Relaxed structures from a DFT study of the recoil ejection of F from the surface of initially bare Mo(100), then modified (added F: 10.1 per nm²)

They can include metastable forms, forms that only their symmetry keeps from distorting, and reference structures, such as a clean host or a free molecule. Many lattices were held, and may come from another functional. Learned potentials proposed many of the starting structures, and made any amorphous part.

A slab (8 F and 56 Mo atoms), relaxed in r2SCAN with the first 16 atoms held:
64
Lattice="8.8926 0 0 0 8.8926 0 0 0 24.8" pbc="T T F"
Mo 2.223 0 2
Mo 6.67 0 2
Mo 0 2.223 2
Mo 4.446 2.223 2
Mo 2.223 4.446 2
Mo 6.67 4.446 2
Mo 0 6.67 2
Mo 4.446 6.67 2
Mo 0 0 3.572
Mo 4.446 0 3.572
Mo 2.223 2.223 3.572
Mo 6.67 2.223 3.572
Mo 0 4.446 3.572
Mo 4.446 4.446 3.572
Mo 2.223 6.67 3.572
Mo 6.67 6.67 3.572
Mo 2.223 0 5.118
Mo 6.669 0 5.118
Mo 0 2.223 5.118
Mo 4.446 2.223 5.118
Mo 2.223 4.446 5.118
Mo 6.669 4.446 5.118
Mo 0 6.669 5.118
Mo 4.446 6.669 5.118
Mo 0 0 6.717
Mo 4.446 0 6.717
Mo 2.223 2.223 6.717
Mo 6.669 2.223 6.717
Mo 0 4.446 6.717
Mo 4.446 4.446 6.717
Mo 2.223 6.669 6.717
Mo 6.669 6.669 6.717
Mo 2.223 0 8.251
Mo 6.669 0 8.251
Mo 0 2.223 8.251
Mo 4.446 2.223 8.251
Mo 2.223 4.446 8.251
Mo 6.669 4.446 8.251
Mo 0 6.669 8.251
Mo 4.446 6.669 8.251
Mo -0.001 0 9.838
Mo 4.446 0 9.838
Mo 2.222 2.223 9.838
Mo 6.669 2.224 9.838
Mo 0 4.447 9.838
Mo 4.446 4.446 9.838
Mo 2.223 6.67 9.838
Mo 6.669 6.669 9.838
Mo 2.221 0.002 11.346
Mo 6.667 0.002 11.346
Mo 4.444 2.225 11.346
Mo 8.89 2.225 11.347
Mo 2.221 4.448 11.346
Mo 6.667 4.448 11.346
Mo 4.444 6.671 11.346
Mo 8.89 6.671 11.346
F 1.109 1.112 12.777
F 5.558 1.115 12.777
F 3.332 3.335 12.777
F 7.781 3.338 12.777
F 1.111 5.561 12.777
F 5.555 5.558 12.777
F 3.335 7.784 12.777
F 7.778 7.781 12.777
